Calculated properties

G0W0@ωB97X-D3(BJ)//ωB97X-D3(BJ) predicts that gaseous In(CH2Ph)Cl2 (name: (benzyl)dichloroindium) (remark: not checked against measurements) has an EB of occupied level 20 (numbered from the HOMO, degenerate levels grouped) of 23.8 eV, an EB of occupied level 21 (numbered from the HOMO, degenerate levels grouped) of 24.3 eV, an EB of occupied level 22 (numbered from the HOMO, degenerate levels grouped) of 25.4 eV, an EB of occupied level 23 (numbered from the HOMO, degenerate levels grouped) of 25.5 eV, an EB of occupied level 24 (numbered from the HOMO, degenerate levels grouped) of 25.7 eV and an EB of occupied level 25 (numbered from the HOMO, degenerate levels grouped) of 26.8 eV.